Calculated properties

crystal; space group; system; method; result
Hf₃NbAl₁₂; Im3̄m, No. 229; -; OFR2; density of states N(E) averaged over approximately E_F ± 0.4 eV 0.494 states/eV per atom
SiGe₃; P3m1, No. 156; +3% biaxial strain in the (0001) plane; GFN1-xTB (tight binding); computed electronic band gap 0.00 eV
AgHf₂N₃; P3̄m1, No. 164; on the lattice of NaHf2N3; DFT (r2SCAN); "orientationally averaged effective hole mass (harmonic average) 1.022 mₑ; elastic tensor component C11 411.4 GPa; elastic tensor component C12 164.4 GPa; elastic tensor component C13 106.5 GPa; elastic tensor component C33 234.4 GPa"
Zn₃N₂; R3̄c, No. 167; -; vdW-DF-cx; V/N 11.3 Å^3/atom
C6H18Si2Po; C2/c; -; PBE0; computed E_g (direct) 5.204 eV
Ba₂InTe₄; P2₁/m, No. 11; +1% biaxial strain in the (001) plane; DFT (r2SCAN); "density of states N(E) averaged over approximately E_F ± 0.4 eV 0.082 states/eV per atom; E(ε) − E(0) 1.134 meV/atom; mean in-plane normal stress in the tension-positive convention 0.508 GPa"
C₆H₈N₂O₂Se; P2₁/c, No. 14; on the lattice of C6H8N2O2S; rVV10; "average nearest-neighbor distance 1.190 Å; average nearest-neighbor distance at the 4-coordinate Se site 1.769 Å"
In₅AlP₄Bi₂; P3m1, No. 156; -; MS0; computed electronic band gap 0.00 eV
GeSi₅C₆; P4̄m2, No. 115; on the lattice of SnSi5C6; DFT (PBEsol); "elastic tensor component C33 335.9 GPa; elastic tensor component C44 211.4 GPa; polycrystalline Poisson's ratio ν (Hill average) 0.132; longitudinal sound speed in the polycrystalline material 10.64 km s⁻¹; shear sound speed (polycrystalline) 6.927 km s⁻¹; Debye temperature (elastic) 1012 K"
BaPtN; P4₂/mmc, No. 131; -; DFT (PBEsol); E_f -0.73 eV per atom
CsMnOsO₆; P312, No. 149; -; CHGNet 0.3.0 (machine-learned potential); V/N 17.3 Å^3/atom
Tl2O; R-3m; +1.5% uniaxial strain along [11-20], other dimensions held; DFT (LDA); "E(ε) − E(0) 0.891 meV/atom; uniaxial stress σ (positive in tension) 0.868 GPa"
Ba₄Pt₂AuZn; P6̄m2, No. 187; +2.4% biaxial strain in the (11-20) plane; DFT (r2SCAN); "cell length a 4.729 Å; c-axis lattice parameter 17.16 Å; density 6.139 g/cm^3; average nearest-neighbor distance 3.005 Å; shortest bond length from Au to its first coordination sphere 2.700 Å; largest Au–ligand distance in the first coordination shell 2.703 Å"
Ge₄H₁₁NO₂Te; Pmn2₁, No. 31; -; r²SCAN+D3(BJ); m_e* 1.08 mₑ
Mg₂Au₁₀AlGa; P4̄m2, No. 115; -; DFT (PBEsol); "density 14.06 g/cm^3; average nearest-neighbor distance 2.758 Å; cell length a 6.807 Å; c-axis lattice parameter 5.392 Å; average nearest-neighbor distance at the 12-coordinate Mg site 3.113 Å"
La₂CoLiC; P4/mmm, No. 123; -; DFT (PBEsol); "density of states N(E) averaged over approximately E_F ± 0.2 eV 0.584 states/eV per atom; shear modulus (VRH average) 39.74 GPa; isotropic Young's modulus in the Voigt–Reuss–Hill (VRH) scheme 102.3 GPa; elastic tensor component C11 161.4 GPa; elastic tensor component C12 26.70 GPa; elastic tensor component C13 25.10 GPa"